First-principles data

Task: estimate the r²SCAN+SOC result for a Zn atom occupying an In lattice site in antiperovskite Ni3InN (site fraction 1/8).
Answer: DOS near E_F (about ±0.4 eV) 0.441 states/eV per atom

Task: estimate the r2SCAN meta-GGA result for a Ti atom occupying a Sc lattice site (site 2 of 3) in Sc3HfC2Sb2 in P3m1 (site fraction 1/12).
Answer: substitutional energy 0.36 eV

Q: What does DFT (PBEsol) give for Se substituting for Cd in Cu2CdGeTe4 in I-42m (1 in 4)?
A: The substitutional energy is 1.70 eV.

Task: estimate the DFT (PBEsol) result for FrK2F3 in P-3m1.
Answer: static dielectric constant 8.2

Q: What does HSE06 hybrid DFT give for AlGaTe5 in Cmc2_1 (remark: doubtful: it includes the strain energy of another functional's geometry)?
A: The mixing enthalpy with respect to Cmc21 Ga2Te5 and Cmc21 Al2Te5 is 0.320 meV per atom.

Task: estimate the optB86b-vdW result for the (311) surface of protactinium(IV) oxide in Fm-3m (d_slab = 8.1 Å).
Answer: DOS near E_F (about ±0.2 eV) 1.525 states/eV per atom

Task: estimate the r2SCAN meta-GGA result for the (010) surface of Sc2SbBi in Pbcm (d_slab = 10.8 Å).
Answer: specific surface energy 0.88 J/m2

Q: What does rVV10 give for a free-standing 2D crystal of dicopper telluride in Cmcm (2-layer stack) (remark: doubtful: the k-mesh, or the interpolation on it, may be too coarse)?
A: The DOS near E_F (about ±0.2 eV) is 0.653 states/eV per atom.